Calculated properties

## Cd4I5Br3 in Pm
PET-OMAD-S+D3(BJ) (machine-learned potential) results
V/N: 30.4 Å3/atom

## MgMn5Se6 in P-62m
DFT (r2SCAN) results
V/N: 24.4 Å3/atom